## TlTbS2 (R-3m)
r2SCAN and r2SCAN+rVV10 results
frequency of the highest polar LO mode: 289 cm⁻¹

## FO3PSn (P21/c, No. 14)
r2SCAN and r2SCAN+rVV10 results
frequency of the highest polar LO mode: 1211 cm⁻¹

## La2Ti4O11 (C2/c)
r2SCAN meta-GGA results
frequency of the highest polar LO mode: 830 cm⁻¹

## Ge3La4S12 (R3c, No. 161)
r2SCAN meta-GGA results
frequency of the highest polar LO mode: 422 cm⁻¹

## barium nickel tin oxide BaNi2Sn2O7 (I4/mmm, No. 139)
r2SCAN+U and HSE06 results
frequency of the highest polar LO mode: 778 cm⁻¹

## Ba3GeS5 (Pnma, No. 62)
r2SCAN and r2SCAN+rVV10 results
frequency of the highest polar LO mode: 446 cm⁻¹

## double perovskite Sr2NiTeO6 (C2/m)
r2SCAN+U and HSE06 results
frequency of the highest polar LO mode: 755 cm⁻¹

## Na2CoSe2 (Ibam)
r2SCAN and HSE06 results
frequency of the highest polar LO mode: 253 cm⁻¹

## MoTe4Br (P-1)
r2SCAN and r2SCAN+rVV10 results
frequency of the highest polar LO mode: 277 cm⁻¹

## CrGeLaO5 (Pbam, No. 55)
r2SCAN+U and HSE06 results
frequency of the highest polar LO mode: 810 cm⁻¹